Calculated properties

According to r²SCAN+rVV10, C14H9Fe2O7PS2 in #2 has a mean Bader charge (Fe) of 0.79 e, a mean Bader charge (H) of 0.09 e, a mean Bader charge (C) of 0.25 e, a mean Bader charge (P) of 3.22 e, a mean Bader charge (O) of -1.23 e and a mean Bader charge (S) of -0.26 e. At the r²SCAN+rVV10 level, Au2Cs6H3Cl in #12 shows a mean Bader charge (Cs) of 0.77 e, a mean Bader charge (Au) of -0.75 e, a mean Bader charge (H) of -0.76 e and a mean Bader charge (Cl) of -0.85 e. According to r²SCAN+rVV10, BaAs2S4 in #1 has a mean Bader charge (Ba) of 1.53 e, a mean Bader charge (As) of 0.80 e and a mean Bader charge (S) of -0.78 e. According to r²SCAN, CdRhKH6 in #149 has a mean Bader charge (K) of 0.85 e, a mean Bader charge (Rh) of 0.19 e, a mean Bader charge (Cd) of 0.87 e and a mean Bader charge (H) of -0.32 e. According to r²SCAN+rVV10, Fe3La2 in #164 has a mean Bader charge (La) of 0.77 e and a mean Bader charge (Fe) of -0.51 e. At the r²SCAN level, Lu(CO3)(OH) in #19 shows a mean Bader charge (Lu) of 2.30 e, a mean Bader charge (H) of 0.59 e, a mean Bader charge (C) of 2.38 e and a mean Bader charge (O) of -1.32 e. At the r²SCAN+rVV10 level, Ba2RhIn in Cm shows a mean Bader charge (Ba) of 0.82 e, a mean Bader charge (Rh) of -1.32 e and a mean Bader charge (In) of -0.32 e. At the r²SCAN level, BaCuScSeS2 in Cmcm shows a mean Bader charge (Ba) of 1.47 e, a mean Bader charge (Cu) of 0.38 e, a mean Bader charge (Sc) of 1.85 e, a mean Bader charge (Se) of -1.15 e and a mean Bader charge (S) of -1.27 e. According to r²SCAN, Ca3SiN in Pm-3m has a mean Bader charge (Ca) of 1.37 e, a mean Bader charge (Si) of -2.11 e and a mean Bader charge (N) of -2.00 e. At the r²SCAN level, D019 AlNi3 shows a mean Bader charge (Ni) of -0.68 e and a mean Bader charge (Al) of 2.03 e. At the r²SCAN+U level, NaCuPO4 in P21/c shows a mean Bader charge (Na) of 0.89 e, a mean Bader charge (Cu) of 1.32 e, a mean Bader charge (P) of 3.87 e and a mean Bader charge (O) of -1.52 e. According to r²SCAN, CuScB in #63 has a mean Bader charge (Sc) of 1.59 e, a mean Bader charge (Cu) of -0.54 e and a mean Bader charge (B) of -1.05 e. At the r²SCAN level, Zr3OsCu in Cmcm shows a mean Bader charge (Zr) of 1.10 e, a mean Bader charge (Os) of -2.30 e and a mean Bader charge (Cu) of -0.83 e. At the r²SCAN+rVV10 level, TlDyS2 in R-3m shows a mean Bader charge (Tl) of 0.62 e, a mean Bader charge (Dy) of 1.95 e and a mean Bader charge (S) of -1.28 e. At the r²SCAN level, In3MgSc2 in #65 shows a mean Bader charge (Sc) of 1.31 e, a mean Bader charge (Mg) of 1.36 e and a mean Bader charge (In) of -1.32 e. According to r²SCAN+rVV10, NpZnRbTe3 in #63 has a mean Bader charge (Rb) of 0.80 e, a mean Bader charge (Zn) of 0.52 e, a mean Bader charge (Np) of 1.66 e and a mean Bader charge (Te) of -0.99 e.